First-principles data

crystal & symmetry & theory & magnetic moment per atom [μB per atom] \\
\hline
tetragonal LiMg$_2$Ni$_3$Al$_2$ & P4/mmm, #123 & DFT (r2SCAN) & 0.00 \\
rhombohedral Rb$_2$Na$_{12}$Sr$_3$Te$_{10}$ & R$\bar{3}$m, #166 & vdW-DF-cx & 0.00 \\
PtSi2 & Pa-3 & DFT (r2SCAN) & 0.00 \\
orthorhombic LiIn$_5$Se$_8$ & Pmma, #51 & r²SCAN+rVV10 & 0.00 \\